Simulation summary

According to ωB97X-D3(BJ), the reactant complex of the gas-phase oxidative addition Ir(acac)(CO) + SiH2Cl2 → Ir(SiH2Cl)(acac)Cl(CO) (singlet; acac: acetylacetonate) has a Si-Cl distance (bond that the reaction breaks) of 2.11 Å, a Si-Cl Mayer bond order (bond that the reaction breaks) of 0.96, a Ir-Si distance (bond that the reaction forms) of 3.44 Å, a Ir-Si Mayer bond order (bond that the reaction forms) of 0.00, a Ir-Cl distance (bond that the reaction forms) of 2.35 Å and a Ir-Cl Mayer bond order (bond that the reaction forms) of 0.48. According to B3LYP-D4/C-PCM, the first transition state in the aqueous cleavage of the Si-Cl bond of SiH3-Cl by HF (3 further explicit waters, etchant at 1 mol/L, associative path; at this point: Si-F forms and 2 H transfers) has a Si-Cl distance (bond to the leaving group) of 2.154 Å, a magnitude of the imaginary frequency of 138 cm-1, a Si-F distance (forming bond) of 2.403 Å and an angle between the forming bond and the bond to the leaving group of 179 degrees. At the ωB97X-D3(BJ) level, an intermediate in the gas-phase formation of Pt(SiH2Cl)(CH3)2Cl from Pt(CH3)2 and SiH2Cl2 via oxidative addition (singlet, with both the old and the new bonds) shows a Si-Cl distance (bond that the reaction breaks) of 2.10 Å, a Si-Cl Mayer bond order (bond that the reaction breaks) of 1.03, a Pt-Si distance (bond that the reaction forms) of 2.29 Å, a Pt-Si Mayer bond order (bond that the reaction forms) of 0.76, a Pt-Cl distance (bond that the reaction forms) of 2.63 Å and a Pt-Cl Mayer bond order (bond that the reaction forms) of 0.20. At the ωB97X-D3(BJ) level, the transition state of the gas-phase reaction MoCl5 + cyclo[NHSiH2NHSiH2] → Mo(NHSiH2NHSiH2Cl)Cl4 (doublet path; second reactant: a molecular model of a silazane ring of two Si; surface modeled: silicon nitride) shows a Si-Cl distance (forming bond) of 2.31 Å and a Si-Cl Mayer bond order (forming bond) of 0.65. At the ωB97X-D3(BJ) level, the saddle point for the gas-phase SiHCl3 + BH3 → SiH2Cl2 + BH2Cl ligand-exchange reaction (singlet path) shows a Si-Cl distance (breaking bond) of 2.26 Å, a Si-Cl Mayer bond order (breaking bond) of 0.70, a B-H distance (breaking bond) of 1.25 Å, a B-H Mayer bond order (breaking bond) of 0.64, a Si-H distance (forming bond) of 1.85 Å and a Si-H Mayer bond order (forming bond) of 0.31. According to ωB97X-D3(BJ), the saddle point for the gas-phase BCl3 + SiH2I2 → BCl2I + SiH2ClI ligand-exchange reaction (singlet path) has a Si-Cl distance (forming bond) of 2.31 Å and a Si-Cl Mayer bond order (forming bond) of 0.68. At the PBE0-D3(BJ) level, gaseous SiCl3(NCO) shows a Si-Cl distance (centre to ligand) of 2.024 Å, a Si-N distance (centre to ligand) of 1.680 Å, an intrinsic atomic orbital charge on the central Si of 1.27 e and a Bader charge on the central Si of 3.05 e. At the ωB97X-D3(BJ) level, the homogeneous gas-phase silylation step MoO2Cl2 + Si2H6 → MoO2(SiH3)Cl + SiH3Cl shows a Si-Cl distance (new bond in the second product) of 2.05 Å, a Si-Cl Mayer bond order (new bond in the second product) of 1.13 and a Hirshfeld charge on the Si in the second product of 0.34 e. According to ωB97X-D3(BJ), gaseous SiCl(OH) (name: chloro(hydroxo)silicon) has a Si-Cl distance of 2.106 Å, a Si-O distance of 1.639 Å and a Cl-Si-O angle of 101 degrees. At the ωB97X-D3(BJ) level, the prereaction complex for the Si(OSiH3)3(NHSiCl2(CH2CH2CH3)) + HCl channel of the gas-phase SiCl3(CH2CH2CH3) + Si(NH2)(OSiH3)3 reaction (singlet; second reactant: a molecular model of an amino group on oxide; surface modeled: silicon oxynitride) shows a Si-Cl distance (bond that the reaction breaks) of 2.05 Å, a Si-Cl Mayer bond order (bond that the reaction breaks) of 1.15, a H-N distance (bond that the reaction breaks) of 1.01 Å, a H-N Mayer bond order (bond that the reaction breaks) of 0.92, a Si-N distance (bond that the reaction forms) of 3.77 Å and a Si-N Mayer bond order (bond that the reaction forms) of 0.00. According to ωB97X-D3(BJ), the transition state of the gas-phase ligand exchange MoOCl3 + SiH(CH3)3 → MoH(O)Cl2 + SiCl(CH3)3 (doublet path) has a Si-Cl distance (forming bond) of 2.50 Å and a Si-Cl Mayer bond order (forming bond) of 0.47. At the ωB97X-D3(BJ) level, the gas-phase reaction SiCl(CH3)3 + Si(OH)(NH2)3 → Si(CH3)3(OSi(NH2)3) + HCl (second reactant: a molecular model of a silanol on nitride; surface modeled: silicon nitride) shows a Si-Cl distance (reacting bond in the first reactant) of 2.08 Å, a Si-Cl Mayer bond order (reacting bond in the first reactant) of 1.09, a Hirshfeld charge on the Si in the first reactant of 0.39 e, a H-O distance (reacting bond in the second reactant) of 0.96 Å and a H-O Mayer bond order (reacting bond in the second reactant) of 0.94. According to ωB97X-D3(BJ), the gas-phase proton-transfer reaction SiHCl3 + H2O2 → SiHCl2OOH + HCl has a Si-Cl distance (reacting bond in the first reactant) of 2.03 Å, a Si-Cl Mayer bond order (reacting bond in the first reactant) of 1.22, a Hirshfeld charge on the Si in the first reactant of 0.35 e, a H-O distance (reacting bond in the second reactant) of 0.97 Å and a H-O Mayer bond order (reacting bond in the second reactant) of 0.98. According to ωB97X-D3(BJ), the transition state of the gas-phase reaction SiCl(CH3)3 + Si(CH3)(OSiH3)3 → Si(CH3)4 + SiCl(OSiH3)3 (singlet path, step 2 of 2; second reactant: a molecular model of a methyl; surface modeled: a low-k organosilicate) (remark: another of the model's groups binds in the highest saddle, which may lie too low) has a Si-Cl distance (bond that the reaction breaks) of 3.84 Å, a Si-Cl Mayer bond order (bond that the reaction breaks) of 0.02, a Si-C distance (bond that the reaction breaks) of 2.23 Å, a Si-C Mayer bond order (bond that the reaction breaks) of 0.51, a Si-C distance (bond that the reaction forms) of 1.92 Å and a Si-C Mayer bond order (bond that the reaction forms) of 0.93. According to PBE0-D3(BJ), gaseous SiCl4(CO) has a Si-Cl distance (centre to ligand) of 2.019 Å, a Si-C distance (centre to ligand) of 3.889 Å, an intrinsic atomic orbital charge on the central Si of 1.13 e and a Bader charge on the central Si of 2.96 e. At the B3LYP-D4/C-PCM level, the first transition state in the aqueous cleavage of the Si-Cl bond of Si(OSiH3)(OH)2-Cl (a cluster model of SiO2 with leftover Cl) by HF (3 further explicit waters, etchant at 1 mol/L, associative path; at this point: Si-F forms and 2 H transfers) shows a Si-Cl distance (bond to the leaving group) of 2.130 Å, a magnitude of the imaginary frequency of 213 cm-1, a Si-F distance (forming bond) of 2.254 Å and an angle between the forming bond and the bond to the leaving group of 176 degrees. According to ωB97X-D3(BJ), the gas-phase oxidative addition Ni(CO)3 + SiH2Cl2 → Ni(SiH2Cl)Cl(CO)3 (remark: a species has a lower, rearranged form; the path may end in a higher isomer of the product) has a Si-Cl distance (broken bond, in the product) of 4.47 Å, a Si-Cl Mayer bond order (broken bond, in the product) of 0.05, a Ni-Si distance (new bond in the product) of 2.24 Å, a Ni-Si Mayer bond order (new bond in the product) of 0.82, a Ni-Cl distance (new bond in the product) of 2.23 Å and a Ni-Cl Mayer bond order (new bond in the product) of 0.88. According to ωB97X-D3(BJ), the saddle point for the gas-phase SiHCl3 + AlH(CH3)2 → SiH2Cl2 + Al(CH3)2Cl ligand-exchange reaction (singlet path) has a Si-Cl distance (breaking bond) of 2.39 Å, a Si-Cl Mayer bond order (breaking bond) of 0.60, a Al-H distance (breaking bond) of 1.73 Å, a Al-H Mayer bond order (breaking bond) of 0.35, a Si-H distance (forming bond) of 1.60 Å and a Si-H Mayer bond order (forming bond) of 0.58. According to PBE0-D3(BJ), gaseous SiCl2I2 has a Si-Cl distance of 2.03 Å and a Si-I distance of 2.42 Å. At the B3LYP-D4/C-PCM level, the intermediate in the aqueous cleavage of the Si-Cl bond of SiH3-Cl by F⁻ (3 further explicit waters, etchant at 1 mol/L, associative path; at this point: adduct) shows a Si-Cl distance (bond to the leaving group) of 2.674 Å, a Si-F distance (new bond) of 1.706 Å and an angle between the new bond and the bond to the leaving group of 179 degrees. According to ωB97X-D3(BJ), gaseous SiCl⁻ (triplet, anion of: chlorosilylidyne radical) has a Si-Cl distance of 2.231 Å. At the ωB97X-V level, the gas-phase ReCl5···Si2H6 adduct formed prior to ligand exchange to ReHCl4 and SiH3SiH2Cl (triplet) shows a Si-Cl distance (bond that the reaction forms) of 3.44 Å and a Si-Cl Mayer bond order (bond that the reaction forms) of 0.03. According to ωB97X-D3(BJ), gaseous SiCl2(NEtMe)⁺ (singlet, cation of: dichloro(ethylmethylamido)silicon) has a Si-Cl distance (center to ligand) of 1.960 Å, a Si-N distance of 1.631 Å, a Cl-Si-Cl angle of 118 degrees and a Cl-Si-N angle of 121 degrees. According to B3LYP-D4/C-PCM, the first transition state in the aqueous cleavage of the Si-Cl bond of Si(OSiH3)(OH)2-Cl (a cluster model of SiO2 with leftover Cl) by acid hydrolysis with H3O⁺ (3 further explicit waters, etchant at 1 mol/L, associative path; at this point: Si-O forms) has a Si-Cl distance (bond to the leaving group) of 2.145 Å, a magnitude of the imaginary frequency of 157 cm-1, a Si-O distance (forming bond) of 2.283 Å and an angle between the forming bond and the bond to the leaving group of 178 degrees.